Calculated properties

formula	space group	system	functional	remark	binding energy of the solute–vacancy pair (positive values mean binding) [eV]
AlNi	Pm-3m, #221	zinc diffusing by the vacancy mechanism, on Al's site, paired with a vacancy of Al	RPBE on r²SCAN geometries	not checked against measurements	0.08